| compound | system | theory | remark | final-state contribution to the O 1s core-level shift relative to the substrate peak [eV] |
|---|---|---|---|---|
| hydroxyl-covered wurtzite-type ZnO(0001) bearing 5.6 bridge-bonded OH groups per square nanometer | surface O atom (bonded to 2 Zn, and to In of the adsorbate; 0.2 Å above the adsorbate-free surface's top heavy atom) beside the adsorbed product of the step O-InEt2* + H2O → O-InEt(OH)* + C2H6 (earlier: InEt3 binds at O-H and loses Et as C2H6), θ = 0.92 nm⁻² | r2SCAN ΔSCF on r2SCAN+rVV10 geometries | its lab check passed, but had no case like this; the slab has an unscreened polarization field; the product may have lower forms | -0.04 |